First-principles data

| crystal | system | method | remark | mean bond length of O [Å] |
|---|---|---|---|---|
| t-HfO2 (space group P42/nmc) co-doped with 6.25% Y and 6.25% Gd on cation sites plus 3.12% compensating V_O per O site | relaxed lattice parameters and positions (zero stress), one Hf28Y2Gd2O62 SQS, no configurational averaging | r2SCAN+rVV10 | the tetragonal cell is distorted, and is tetragonal only on average | 2.153 |
| (La, Mo) co-doped monoclinic ZrO2 (P21/c) with 6.25% La and 3.12% Mo on the cation sites | relaxed lattice parameters and positions (zero stress), one Zr29La2MoO64 SQS, no configurational averaging | r2SCAN+rVV10 | - | 2.139 |
| polar orthorhombic (Pca21) ZrO2 with Gd on 12.5% of the cation sites and compensating vacancies on 3.12% of the O sites | (001) film at 0% biaxial strain, one quasi-random Zr28Gd4O62 cell | r2SCAN+rVV10 | a more distorted form of the stress-free polar phase is lower | 2.150 |